{"formula": "O vacancy with added 2 H near the interface of Hf0.5Zr0.5O2/SiO2 on Si(001)", "case": "0.1 Å into the amorphous SiO2 from interface 2, the first interface of SiO2 with Hf0.5Zr0.5O2", "xc": "r2SCAN meta-GGA", "remark": "one site in one model; not checked against measurements", "binding energy (positive if bound) relative to 2 separate atoms of interstitial H 2.1 Å into the amorphous SiO2 (Fermi level at the VBM of Si) [eV]": 0.97, "binding energy (positive if bound) relative to 2 separate atoms of interstitial H 2.1 Å into the amorphous SiO2 (Fermi level at mid-gap of Si) [eV]": 0.91, "binding energy (positive if bound) relative to 2 separate atoms of interstitial H 2.1 Å into the amorphous SiO2 (Fermi level at the CBM of Si) [eV]": 0.80}